Simulation summary

At the linear response in r2SCAN level, Sc4BS3 in R-3m (spin-orbit: if heavy) shows an electron-phonon coupling λ in r2SCAN, with any correction for spin-orbit coupling of 0.92.

According to linear response in r2SCAN, CaPdIn4 in Cmcm has an electron-phonon coupling λ in r2SCAN, with any correction for spin-orbit coupling of 0.37.

According to linear response in r2SCAN, Ag7Cd in Fm-3m has an electron-phonon coupling λ in r2SCAN, with any correction for spin-orbit coupling of 0.17.

At the linear response in r2SCAN level, Ca2Zn in I4/mmm shows an electron-phonon coupling λ in r2SCAN, with any correction for spin-orbit coupling of 0.29.

At the linear response in r2SCAN level, SrNiIn4 in Cmcm shows an electron-phonon coupling λ in r2SCAN, with any correction for spin-orbit coupling of 0.35.

According to linear response in r2SCAN, Sc2Zn in I4/mmm has an electron-phonon coupling λ in r2SCAN, with any correction for spin-orbit coupling of 0.42.

At the linear response in r2SCAN level, CaLa2In3 in P-3m1 shows an electron-phonon coupling λ in r2SCAN, with any correction for spin-orbit coupling of 0.59.

At the linear response in r2SCAN level, ZrSi2 in Cmcm shows an electron-phonon coupling λ in r2SCAN, with any correction for spin-orbit coupling of 0.23.

At the linear response in r2SCAN level, Y5Al2O2 in Imma shows an electron-phonon coupling λ in r2SCAN, with any correction for spin-orbit coupling of 0.46.

At the linear response in r2SCAN level, La2InGa2 in Cmmm shows an electron-phonon coupling λ in r2SCAN, with any correction for spin-orbit coupling of 0.55.

At the linear response in r2SCAN level, Y2MgCu2 in P4/mbm shows an electron-phonon coupling λ in r2SCAN, with any correction for spin-orbit coupling of 0.72.

At the linear response in r2SCAN level, A15 Mo3Ge shows an electron-phonon coupling λ in r2SCAN, with any correction for spin-orbit coupling of 0.47.